r²SCAN+U predicts that trigonal ZnMnAsO6 (P-31c, #163) has a Js of 0.26 T and a spin polarization at the Fermi level of 100 %.